In experiments on bulk Ta2O5 (phase not stated), the band gap is 3.9 eV.
Q: What does HSE06@PBE give for Ta2O5 (010) (space group Cmmm) (13.0 Å thick film)?
A: The theoretical band gap is 2.79 eV.

Q: What does DFT (LDA) give for ScCdInO4 (11-20) (space group R3m) (5.2 Å thick film)?
A: The theoretical band gap is 1.17 eV.